crystal; symmetry; case; functional; result
Ge(BF4)2; C2; -; r²SCAN and r²SCAN+rVV10; highest polar longitudinal optical phonon frequency 1306 cm^-1
CoMnAlO4 (cobalt manganese aluminum oxide); #91; at T = 300 K; r²SCAN+U; "median phonon mean free path for heat conduction 88 nm; κ-weighted median phonon speed 4.4 km/s; median τ of heat-carrying phonons 17 ps"
CrSnO(BO3); #62; at T = 300 K; r²SCAN+U; "lattice heat conductivity 9.7 W/mK; monoisotopic lattice thermal conductivity 9.9 W/mK; lattice thermal conductivity κL for 100 nm grains 4.6 W/mK; phonon thermal diffusivity Dph 4.2 mm²/s; ρc_v 2.30 MJ/(m³ K); heat-capacity-weighted anharmonic linewidth (% of frequency) 1.2"
ZrSe2 (zirconium selenide); #166; mobile electrons; HSE06+SOC; "thermopower at 300 K for a doping level of 1e+18 cm⁻³ -522 uV/K; thermopower at 300 K for a doping level of 1e+19 cm⁻³ -326 uV/K; thermopower at 300 K for a doping level of 1e+20 cm⁻³ -146 uV/K; thermopower at 300 K for a doping level of 1e+21 cm⁻³ -41 uV/K"